* HfCoNiSi<sub>2</sub> (hafnium cobalt nickel silicide) (space group I-4m2), (100) slab, 5.6 Å thick film: DFT (PBE) WF 4.58 eV
* fcc Ru(111) surface, 8.8 Å thick film: DFT (r2SCAN) density of states N(E) averaged over approximately E<sub>F</sub> ± 0.2 eV 1.632 states/eV per atom
* KLaTiO<sub>4</sub> (potassium lanthanum titanium oxide) (space group P4/nmm), (100) slab, 9.5 Å thick film: DFT (r2SCAN) electron affinity 1.68 eV
* VMoWNbO<sub>8</sub> (space group Pmmm): DFT (r2SCAN) (remark: doubtful) avg. distance from Mo to its 6 NNs 2.013 Å
* HfRhSi (hafnium rhodium silicide) (space group P-62m): PET-MAD-S 1.6 (machine-learned potential) V/N 15.5 A^3/atom
* Mg2PtSi (space group P63/mmc), (10-10) surface, 11.0 Å film: DFT (PBE) (remark: doubtful) density of states N(E) averaged over approximately E<sub>F</sub> ± 0.2 eV 0.304 states/eV per atom
* NaLiTaNbO<sub>6</sub> (space group C2): MACE-MPA-0 (machine-learned potential) enthalpy of formation -2.68 eV per atom
* Fe2Co (space group Fmmm), (100) surface, 7.0 Å film: DFT (PBEsol) surface energy per unit area 2.92 J m-2
* TeSe<sub>3</sub>O<sub>12</sub> (space group P-1): PBE+D3(BJ) (remark: doubtful: it includes the strain energy of another functional's geometry) enthalpy of formation -0.25 eV per atom
* CdZn2S2Se (space group P3m1), neutral O interstitial, 24-atom cell: PBE+D3(BJ) theoretical widest DOS gap near the Fermi level E<sub>F</sub> 0.856 eV, theoretical occupied-unoccupied gap 0.856 eV
* Hf<sub>3</sub>S<sub>4</sub> (hafnium sulfide) (space group C2/m): PET-MAD-S 1.6 (machine-learned potential) V/N 19.4 A^3/atom
* TaWMo<sub>2</sub>Se<sub>8</sub> (tantalum tungsten molybdenum selenide) (space group Pmm2): PBE+D3(BJ) cell parameter a 3.315 Å, lattice constant b 12.62 Å, lattice parameter c 5.746 Å
* 4H-Ag (space group P63/mmc), (0001) surface, 16.9 Å film: DFT (PBE) surface energy per unit area 0.73 J m-2 [experiment: Ag (Fm-3m): mean surface energy 1.1 J/m² (at the melting point)]
* MoSSe (space group P3m1), point defect Sb<sub>Mo</sub> (site 4 of 4), dopant: Sb, 8.33%: PBE+D3(BJ) (remark: doubtful) net magnetic moment of the simulation cell (spin only) 0.348 μ_B, largest on-site spin moment 0.121 μ_B
* HfSSe (space group P3m1), point defect P<sub>S</sub>, doped at 1 in 9, biaxially strained by +1.5% in the (0001) plane: PET-OMat-S+D3(BJ) (machine-learned potential) energy of substitution 2.37 eV
* LuAu<sub>2</sub>In intermetallic (space group Fm-3m): DFT (PBEsol) density of states N(E) averaged over approximately E<sub>F</sub> ± 0.4 eV 0.365 states/eV per atom
* CaBe<sub>2</sub>Ge<sub>2</sub> (calcium beryllium germanide) (space group P4/nmm), point defect V<sub>Ge</sub> (q = 0) (5-fold site), 30-atom cell, chemical potentials of the pure elements: DFT-LDA (remark: doubtful: it includes the strain energy of another functional's geometry) defect formation energy 3.20 eV
* Si<sub>7</sub>Ge (space group P-43m): DFT (PBEsol) V/N 20.3 A^3/atom
* CoRhAg<sub>2</sub>Cu<sub>4</sub> intermetallic (space group P4/nmm): PET-OMat-S (machine-learned potential) enthalpy of formation 0.21 eV per atom
* TaAsP (space group C2/m): DFT (PBEsol) enthalpy of formation -0.64 eV per atom
* SnGeBi4Te8 (space group C2/m), sheet, 2 layers: DFT (r2SCAN) IP 5.06 eV
* Nb<sub>2</sub>S<sub>3</sub>Te (space group P3m1), point defect Te<sub>S</sub> (q = 0) (site 3 of 3), 24-atom simulation cell: optB88-vdW density of states N(E) averaged over approximately E<sub>F</sub> ± 0.4 eV 0.705 states/eV per atom
* La<sub>4</sub>P<sub>3</sub>N (space group Pm-3m): DFT (PBE) theoretical band gap 0.00 eV
* Mg<sub>2</sub>CdZnO<sub>4</sub> (magnesium cadmium zinc oxide) (space group Pm), ε<sub>biaxial</sub> = +0.8%, strain plane (001) in the ordered-cell basis: DFT (PBEsol) cell parameter a 5.369 Å, lattice constant b 3.351 Å, lattice parameter c 5.749 Å